Ca6RuO8 (Fm-3m), 99Ru Mössbauer spectrum by r²SCAN → isomeric shift of ruthenium referred to Ru metal -0.34 mm/s, quadrupolar coupling constant at the Ru nucleus 1.32 mm/s, Vzz at the Ru nucleus 17.1 ×10²¹ V/m², ruthenium electric field gradient (EFG) asymmetry parameter 0.00
Zn6PtMg2 (C2/m) by r²SCAN (remark: elastically unstable) → elastic modulus c46 -20.0 GPa
GaRuBaP (P4/nmm) by r²SCAN → average atomic basin volume of barium from Bader analysis 28.7 Å^3, average atomic basin volume of ruthenium from Bader analysis 16.6 Å^3, average atomic basin volume of gallium from Bader analysis 30.1 Å^3, average atomic basin volume of phosphorus from Bader analysis 21.0 Å^3
PdCdBr5 (C2/c) by HSE → calculated electronic band gap 0.00 eV
C10H7BrClNO (P-1) by r2SCAN+rVV10 → N 2p orbital occupancy per atom 3.5, barycentre of the filled part of the N 2p band referenced to the valence band edge Ev -3.56 eV, Br 4p orbital occupancy per atom 5.1, barycentre of the filled part of the Br 4p band referenced to the valence band edge Ev -2.16 eV, Cl 3p orbital occupancy per atom 5.1, barycentre of the filled part of the Cl 3p band referenced to the valence band edge Ev -3.44 eV
SrCaAt4 (P2/m) by r2SCAN+rVV10 → a-axis hole mass mh,a 0.36 m_e, hole effective mass along the c axis 1.5 m_e, b-axis hole mass mh,b 1.5 m_e
C5H8IN3 (P21/c) by HSE → calculated electronic band gap 2.76 eV
SnMgAsP (Cc) by r2SCAN+rVV10 → bulk modulus 60 GPa
C7H6ClN5 (P21/c) by r2SCAN+rVV10 → C 2p orbital occupancy per atom 2.7, barycentre of the filled part of the C 2p band referenced to the valence band edge Ev -4.94 eV, H 1s orbital occupancy per atom 0.6, barycentre of the filled part of the H 1s band referenced to the valence band edge Ev -6.20 eV, N 2p orbital occupancy per atom 3.4, barycentre of the filled part of the N 2p band referenced to the valence band edge Ev -4.89 eV
InCaSr2O (P4/mmm) by r2SCAN+rVV10 → Ca quadrupolar coupling magnitude 6.57 MHz, highest NQR transition frequency for Ca 1.41 MHz, Vzz at the In nucleus 13.4 ×10²¹ V/m², indium electric field gradient (EFG) asymmetry parameter 0.00, In quadrupolar coupling magnitude 250 MHz, highest NQR transition frequency for In 41.7 MHz
ZrHf4Sc3N8 (R-3m) by r²SCAN → shear modulus of elasticity 184 GPa, elastic modulus (E) 444 GPa, Poisson coefficient 0.20, density ρ 9.45 g/cm^3, bulk modulus 251 GPa, universal elastic anisotropy (AU) 0.05
In4AuEu (Cmcm) by r²SCAN → elastic modulus c44 17.8 GPa, elastic modulus c55 37.7 GPa, elastic modulus c66 18.4 GPa